1. HfPdAg [#107]: r²SCAN plasma energy ħω_p 4.39 eV, root-mean-square Fermi velocity 6.15 ×10⁵ m/s, bulk resistivity × electron mean free path 16.4 ×10⁻¹⁶ Ω m², ħω_p,min 3.97 eV, largest intraband plasma frequency 4.58 eV, ρλ along the most favorable axis 15.3 ×10⁻¹⁶ Ω m²
2. CaPd2P [#62]: r²SCAN plasma energy ħω_p 2.44 eV, root-mean-square Fermi velocity 3.19 ×10⁵ m/s, bulk resistivity × electron mean free path 28.3 ×10⁻¹⁶ Ω m², ħω_p,min 1.62 eV, largest intraband plasma frequency 3.19 eV, ρλ along the most favorable axis 18.3 ×10⁻¹⁶ Ω m²
3. CoPt6Cu [P4/mmm]: r²SCAN plasma energy ħω_p 5.17 eV, root-mean-square Fermi velocity 4.29 ×10⁵ m/s, bulk resistivity × electron mean free path 8.62 ×10⁻¹⁶ Ω m², ħω_p,min 5.11 eV, largest intraband plasma frequency 5.19 eV, ρλ along the most favorable axis 8.49 ×10⁻¹⁶ Ω m²
4. W2N3 [#8]: r²SCAN plasma energy ħω_p 0.92 eV, root-mean-square Fermi velocity 3.81 ×10⁵ m/s, bulk resistivity × electron mean free path 241 ×10⁻¹⁶ Ω m², ħω_p,min 0.74 eV, largest intraband plasma frequency 1.06 eV, ρλ along the most favorable axis 193 ×10⁻¹⁶ Ω m²
5. YScIn2Te4 [#10]: r2SCAN+rVV10 plasma energy ħω_p 0.83 eV, root-mean-square Fermi velocity 3.20 ×10⁵ m/s, bulk resistivity × electron mean free path 305 ×10⁻¹⁶ Ω m², ħω_p,min 0.81 eV, largest intraband plasma frequency 0.85 eV, ρλ along the most favorable axis 243 ×10⁻¹⁶ Ω m²
6. Ti8Sn2Sb [#12]: r²SCAN plasma energy ħω_p 1.28 eV, root-mean-square Fermi velocity 1.49 ×10⁵ m/s, bulk resistivity × electron mean free path 50.3 ×10⁻¹⁶ Ω m², ħω_p,min 0.99 eV, largest intraband plasma frequency 1.68 eV, ρλ along the most favorable axis 32.3 ×10⁻¹⁶ Ω m²
7. V11Ga [#71]: r²SCAN plasma energy ħω_p 2.94 eV, root-mean-square Fermi velocity 1.97 ×10⁵ m/s, bulk resistivity × electron mean free path 12.3 ×10⁻¹⁶ Ω m², ħω_p,min 2.30 eV, largest intraband plasma frequency 3.85 eV, ρλ along the most favorable axis 7.80 ×10⁻¹⁶ Ω m²
8. CaPt2Zn3 [#63]: r²SCAN plasma energy ħω_p 3.77 eV, root-mean-square Fermi velocity 5.65 ×10⁵ m/s, bulk resistivity × electron mean free path 22.2 ×10⁻¹⁶ Ω m², ħω_p,min 2.77 eV, largest intraband plasma frequency 4.90 eV, ρλ along the most favorable axis 14.2 ×10⁻¹⁶ Ω m²